According to r2SCAN+D3(BJ), TaMo₂Se₆ [Cm, No. 8] has a calculated band-gap energy of 0.00 eV.
At the HSE06 level, zinc-blende MgS shows a calculated band-gap energy of 4.52 eV.